Calculated properties

We ran r²SCAN molecular dynamics on the recoil ejection of Cu from the surface of initially bare Cu(100), then modified (added Cl: 1.0 per nm²) (kick along the outward normal to the Cu atom, which has 8 Cu-Cu and 1 Cu-Cl bonds to the surface and lies 1.67 Å below the highest atom, 1.01 nm² cell at 0 K, one trajectory after a recoil of 5.337 eV) and found that its force pulling the Cu atom back toward the surface at 143.52 fs is 0.67 eV/Å and its force pulling the Cu atom back toward the surface at 188.17 fs is 0.28 eV/Å.